DFT results

## Ba₃Ce₂P₆U (space group #12)
r2SCAN+rVV10 results
Ba 5d contribution to N(EF) in states per eV per Ba atom: 0.034
Ce 5d contribution to N(EF) in states per eV per Ce atom: 0.017
Ce 4f contribution to N(EF) in states per eV per Ce atom: 5.24
U 6d contribution to N(EF) in states per eV per U atom: 0.012
U 5f contribution to N(EF) in states per eV per U atom: 0.043
P 3p contribution to N(EF) in states per eV per P atom: 0.010

## Ba2CdSbP (space group P21/m)
r2SCAN+rVV10 results
Sb 5p electron count per atom (filled states): 4.7
centroid of the occupied Sb 5p PDOS (E_VBM = 0): -1.64 eV
P 3p electron count per atom (filled states): 4.9
centroid of the occupied P 3p PDOS (E_VBM = 0): -1.40 eV

## Au3Sn4As (space group Cmmm)
r²SCAN results
Au 5d electron count per atom (filled states): 9.6
occupied Au 5d band center relative to the Fermi level: -4.85 eV
Sn 5s electron count per atom (filled states): 1.7
occupied Sn 5s band center relative to the Fermi level: -6.87 eV
Sn 5p electron count per atom (filled states): 2.4
occupied Sn 5p band center relative to the Fermi level: -3.45 eV

## InSr₂ (space group #62)
r²SCAN results
atomic volume: 39.4 Å³/atom

## AgAlY₂ (space group #123)
r²SCAN results
elastic constant C11: 98.0 GPa
elastic constant C12: 45.2 GPa
elastic constant C13: 57.3 GPa
elastic constant C33: 106 GPa
elastic constant C44: 48.1 GPa
elastic constant C66: 47.8 GPa

## O₇SbSc₃ (space group #63)
r²SCAN results
me* along c: 0.99 m₀
me* along a: 1.5 m₀
me*[010]: 19 m₀

## AgPd₁₂Ti₃ (space group #123)
r²SCAN results
imaginary part of the interband dielectric function at 0.5 eV: 35
imaginary part of the interband dielectric function at 0.75 eV: 21
imaginary part of the interband dielectric function at 1 eV: 23
imaginary part of the interband dielectric function at 1.25 eV: 40
imaginary part of the interband dielectric function at 1.5 eV: 51
imaginary part of the interband dielectric function at 2 eV: 39

## Np2BrCl8 (space group C2/m)
r2SCAN+rVV10 results
heat of formation: -1.88 eV atom⁻¹

## Fr₂S₃Ti (space group #63)
r2SCAN+rVV10 shifted to the HSE06 gap results
refractive index along the a axis at 589 nm: 2.27
nb(589 nm): 2.36
refractive index n in the crystallographic c direction at λ = 589 nm: 2.92

## SrZnSbH (space group P4/nmm)
r²SCAN results
imaginary part of the interband dielectric function at 0.5 eV: 0.05
imaginary part of the interband dielectric function at 0.75 eV: 0.03
imaginary part of the interband dielectric function at 1 eV: 0.03
imaginary part of the interband dielectric function at 1.25 eV: 0.03
imaginary part of the interband dielectric function at 1.5 eV: 0.05
imaginary part of the interband dielectric function at 2 eV: 0.27

## CaRhSn (space group #62)
r²SCAN results
N(EF): 0.58 per eV per atom

## Nb₅PtRh₄ (space group #123)
r²SCAN results
density of states at the Fermi level with spin-orbit coupling: 0.80 per eV per atom
SOC-corrected cohesive energy: 6.29 eV atom⁻¹

## CaGaPt₂Zn (space group #119)
r²SCAN results
Drude plasma frequency: 5.94 eV
root mean square (RMS) electron velocity on the Fermi surface: 8.44 ×10⁵ m/s
ρλ: 12.3 ×10⁻¹⁶ Ω m²
minimum plasma frequency: 5.94 eV
max. plasma freq.: 5.96 eV
resistivity × MFP along the best axis: 12.0 ×10⁻¹⁶ Ω m²

## AgIrPt (space group #129)
r²SCAN results
mean Ir Bader volume: 14.2 Å³
mean Pt Bader volume: 16.5 Å³
mean Ag Bader volume: 15.6 Å³

## Br₃KPb (space group #63)
r2SCAN+rVV10 results
E_above_hull: 10 meV per atom
cohesive energy (E_coh): 3.13 eV atom⁻¹
ρ: 4.76 g/cc
heat of formation with spin-orbit effects included: -1.375 eV atom⁻¹

## C₆H₁₁N₃O₆ (space group #2)
r2SCAN+rVV10 results
mean C Bader volume: 8.5 Å³
mean H Bader volume: 4.4 Å³
mean O Bader volume: 16.4 Å³
mean N Bader volume: 8.9 Å³

## Ca2Ni4InSn3 (space group P-4m2)
r²SCAN results
mean Ca Bader volume: 14.4 Å³
mean Ni Bader volume: 17.9 Å³
mean In Bader volume: 22.1 Å³
mean Sn Bader volume: 24.8 Å³

## Ag3Mg(AsO4)2 (space group P1)
HSE06 results
theoretical Eg: 1.30 eV

## AgRhF6 (space group P-1)
r²SCAN results
G-modulus: 13.9 GPa
modulus of elasticity in tension: 35.9 GPa
lateral contraction ratio ν: 0.30
ρ: 4.98 g/cc
bulk modulus under hydrostatic loading: 27.7 GPa
universal elastic anisotropy (AU): 4.1

## AgAu₂InMg₂Y₃ (space group #38)
r²SCAN results
remark: metallic, and in good metals electrons carry most of the heat
Pugh's ratio B/G: 2.45
longitudinal wave speed cL: 3.98 km/s
shear-wave speed cs: 2.04 km/s
Debye velocity: 2.29 km/s
Debye temperature θD: 240 K
glass limit of κ_lat: 0.56 W m⁻¹ K⁻¹

## LaNiSn (space group #189)
r²SCAN results
real part of the dielectric constant at a wavelength of 633 nm: 3.6
imaginary part of the dielectric constant at a wavelength of 633 nm: 20

## CaY₂Zn₂ (space group #127)
r²SCAN results
net spin moment: 0.00 Bohr magnetons per atom

## Ho2Si2O7 (space group Pnma)
r²SCAN results
shortest Si–O bond length: 1.61 Å
shortest Ho–O bond length: 2.20 Å

## Bi₂Hf₄Ir (space group #140)
r²SCAN results
abs. cross section per particle volume (small sphere in water, 400–700 nm): 13 μm²/μm³
abs. cross section per particle volume (small sphere in water, 700–1350 nm): 4.8 μm²/μm³

## O₄PuRb₂ (space group #139)
r2SCAN+U results
shortest Pu–O bond length: 1.88 Å
shortest Rb–O bond length: 2.93 Å

## GdGePt (space group #62)
r²SCAN results
average QTAIM charge of Gd: 1.64 e
average QTAIM charge of Pt: -1.43 e
average QTAIM charge of Ge: -0.21 e

## AlIr₂Sc (space group #225)
r²SCAN results
imaginary part of the interband dielectric function at 3 eV: 7.8
imaginary part of the interband dielectric function at 5 eV: 19

## HfNb4Sb4 (space group I4/m), 121Sb Mössbauer spectrum
r²SCAN results
antimony isomer shift referenced to InSb: 0.52 mm/s
quadrupole coupling eQV_zz at the Sb site: 6.20 mm/s
Vzz at the Sb nucleus: -14.1 ×10²¹ V/m²
(Vxx − Vyy)/Vzz at the Sb site: 0.07

## Pd3PtSn (space group Pnma)
r²SCAN results
imaginary part of the interband dielectric function at 3 eV: 11
imaginary part of the interband dielectric function at 5 eV: 5.9

## BaCuF₅ (space group #74)
HSE06 results
theoretical Eg: 3.48 eV

## AlRh₅Sc₄ (space group #123)
r²SCAN results
atomic volume: 15.9 Å³/atom

## InPt₄Y (space group #216)
r²SCAN results
reflectivity for light of wavelength 450 nm: 58 %
reflectivity for light of wavelength 550 nm: 61 %
reflectivity for light of wavelength 633 nm: 55 %
reflectivity for light of wavelength 650 nm: 54 %